{"formula": "rhombohedral aluminium trifluoride", "xc": "r2SCAN meta-GGA", "static ε_r": 4.8, "measured": "static permittivity = 6"}